* Zr2InN (P63/mmc): LDA density 7.76 g/cm³, energy above competing phases -28 meV/atom, states at Fermi level 0.39 per eV per atom; vs experimental value: density = 7.53 g/cm³ (hexagonal, X-ray density)
* rhombohedral Mg3WO6 (R-3): r²SCAN density 5.38 g/cm³, energy above competing phases 33 meV/atom, cohesive energy 5.76 eV/atom